Crystal  Space group  System  Method  Remark  Result
Ru3Ni  P-6m2  Cu at the Ni position (Cu_Ni), on 1 of 9 sublattice sites  BEEF-vdW  -  density of states within about 0.4 eV of the Fermi level 1.015 states/eV per atom
In8P7As  Pmmm  -  r2SCAN+D3(BJ)  -  density of states within about 0.4 eV of the Fermi level 0.425 states/eV per atom
Ni2CuAl  I4/mmm  -  r2SCAN+SOC  -  density of states within about 0.4 eV of the Fermi level 0.375 states/eV per atom
Rh3CoAl4  P4/mmm  -  LDA  -  density of states within about 0.4 eV of the Fermi level 0.346 states/eV per atom; largest spin moment on one atom 0.002 μB
Y4Ag3Zn  P4/mmm  Au at the Zn position (Au_Zn), on 1 of 4 sublattice sites  SCAN+rVV10  -  density of states within about 0.4 eV of the Fermi level 0.623 states/eV per atom
fcc Fe  Fm-3m  Ag substituting for Fe, 1 in 27  PBEsol  doubtful  density of states within about 0.4 eV of the Fermi level 1.389 states/eV per atom; spin polarisation near the Fermi level 1.21 %; net spin moment of the cell 6.498 μB; largest spin moment on one atom 1.345 μB
Ag3Cu2Al5  Cm  neutral Ag-on-Al antisite (Ag_Al) (next to 5 Ag, 6 Al and 1 Cu), 30-atom supercell  r2SCAN  -  density of states within about 0.4 eV of the Fermi level 0.227 states/eV per atom
LaPdCd  P31m  Li at the Pd position (Li_Pd) (next to 3 Cd and 6 La), on 1 of 9 sublattice sites  HSEsol  -  density of states within about 0.4 eV of the Fermi level 0.610 states/eV per atom
Ta2WSe4Te2  P3m1  As at the Se position (As_Se) (site 2 of 4), on 1 of 16 sublattice sites  HSE06  doubtful: the cell's symmetry or starting geometry may have kept it from a lower structure  density of states within about 0.4 eV of the Fermi level 0.451 states/eV per atom
VPt7Ge2  I4/mmm  -  r2SCAN  -  density of states within about 0.4 eV of the Fermi level 0.504 states/eV per atom; spin polarisation near the Fermi level 29.36 %; largest spin moment on one atom 1.656 μB
Pd2Au5Ag  Pbam  -  vdW-DF2  -  density of states within about 0.4 eV of the Fermi level 0.386 states/eV per atom
SrAg3Se3  R-3  Au at the Ag position (Au_Ag), on 1 of 12 sublattice sites  rev-vdW-DF2  -  density of states within about 0.4 eV of the Fermi level 0.642 states/eV per atom
Zr3Se2Te4  P-3m1  As at the Se position (As_Se), on 1 of 8 sublattice sites  HSE06+D3(BJ)  -  density of states within about 0.4 eV of the Fermi level 0.166 states/eV per atom
LaCr2Ge2C  P4/mmm  -  mBEEF  -  density of states within about 0.4 eV of the Fermi level 0.521 states/eV per atom; spin polarisation near the Fermi level -1.97 %; largest spin moment on one atom 1.773 μB
Sr2Mn3As2O2  C2/m  Sb at the As position (Sb_As), on 1 of 8 sublattice sites  PBEsol  -  density of states within about 0.4 eV of the Fermi level 0.497 states/eV per atom; spin polarisation near the Fermi level -21.33 %; net spin moment of the cell 28.93 μB; largest spin moment on one atom 3.343 μB
V3C  Cmcm  Si at the C position (Si_C), on 1 of 6 sublattice sites  HSE06  -  density of states within about 0.4 eV of the Fermi level 0.381 states/eV per atom